Simulation summary

gas-phase abstraction Ti(CH3)2Cp2 + NH2 → Ti(CH2)(CH3)Cp2 + NH3
functional: ωB97M-V//ωB97X-D3(BJ)
remark: this method missed its lab check on activation energies
activation enthalpy at 298 K (from separated reactants, doublet path): 17.5 kJ/mol

gas-phase reaction Nb(CH3)3Cl2 + HI → Nb(CH3)2Cl2I + CH4
functional: ωB97M-V//ωB97X-D3(BJ)
remark: this method missed its lab check on activation energies
activation enthalpy at 298 K (from separated reactants, singlet path): 40.4 kJ/mol

gas-phase abstraction Ni(Me-amd)2 + H → Ni(CH3NC(CH3)NCH2)(Me-amd) + H2, Me-amd: N,N'-dimethylacetamidinate
functional: PW6B95-D3(BJ)//ωB97X-D3(BJ)
remark: the same calculation in ωB97M-V missed its lab check on activation energies; spin-contaminated
activation enthalpy at 298 K (from separated reactants, doublet path): -16.6 kJ/mol

gas-phase reaction SiCl3OCH3 + CH3OH → SiCl2(OCH3)2 + HCl
functional: ωB97M-V//ωB97X-D3(BJ)
remark: this method missed its lab check on activation energies
activation enthalpy at 298 K (from separated reactants, singlet path): 55.4 kJ/mol

the gas-phase protolysis SiCl2F2 + HF → SiClF3 + HCl
functional: r2SCAN-D4//ωB97X-D3(BJ)
remark: the same calculation in ωB97M-V missed its lab check on activation energies
activation enthalpy at 298 K (from separated reactants, singlet path): 85.7 kJ/mol

the gas-phase protolysis Co(CH2CHCH2)(CO)3 + (CH3)2NNH2 → Co(CH3N(CH3)NH)(CO)3 + CH3CHCH2
functional: r2SCAN-D4//ωB97X-D3(BJ)
remark: the same calculation in ωB97M-V missed its lab check on activation energies
activation enthalpy at 298 K (from separated reactants, singlet path): 74.3 kJ/mol

gas-phase oxidative addition IrCp + NH3 → IrH(NH2)Cp
functional: PBE0-D3(BJ)//ωB97X-D3(BJ)
remark: the same calculation in ωB97M-V missed its lab check on activation energies; strong spin-orbit coupling is left out
activation enthalpy at 298 K (from separated reactants, singlet path): -83.6 kJ/mol

the gas-phase protolysis GeCl4 + PH3 → GeCl3PH2 + HCl
functional: PW6B95-D3(BJ)//ωB97X-D3(BJ)
remark: the same calculation in ωB97M-V missed its lab check on activation energies
activation enthalpy at 298 K (from separated reactants, singlet path): 140.0 kJ/mol

gas-phase reaction Si(CH3)4 + N2H4 → Si(CH3)3(NHNH2) + CH4
functional: r2SCAN-D4//ωB97X-D3(BJ)
remark: the same calculation in ωB97M-V missed its lab check on activation energies
activation enthalpy at 298 K (from separated reactants, singlet path): 196.2 kJ/mol

gas-phase reaction MoO2(acac)2 + cyclo[NHSiH2NHSiH2] → MoO2(NHSiH2NHSiH2OC(CH3)(CHC(O)(CH3)))(acac), second reactant: a molecular model of a silazane ring of two Si; surface modeled: silicon nitride; acac: acetylacetonate
functional: PBE0-D3(BJ)//ωB97X-D3(BJ) (ωB97X-V for some structures)
remark: not checked against measurements; another of the model's groups binds in the highest saddle, which may lie too low; a structure keeps a stray imaginary mode; part of the path wasn't followed, so the barrier may be higher
activation enthalpy at 298 K (from separated reactants, singlet path): 13.1 kJ/mol

the gas-phase abstraction ZrF4 + SiCl3 → ZrF3 + SiCl3F
functional: CCSD(T)//ωB97X-D3(BJ)
remark: the same calculation in ωB97M-V missed its lab check on activation energies; its basis overbinds saddles with such heavy atoms, so the barrier is probably too low
activation enthalpy at 298 K (from separated reactants, doublet path): 21.1 kJ/mol

the gas-phase oxygen transfer CoCl2 + N2O → CoOCl2 + N2
functional: CCSD(T)//ωB97X-D3(BJ)
remark: the same calculation in ωB97M-V missed its lab check on activation energies; a large T1 diagnostic; a far lower saddle may exist; its basis overbinds saddles with such heavy atoms, so the barrier is probably too low
activation enthalpy at 298 K (from separated reactants, quartet path): 126.1 kJ/mol